Calculated properties

At the M06-SX level, Na2AcYS4 (P2/m) (at 3 GPa) shows a calculated direct gap E_g,dir of 3.582 eV.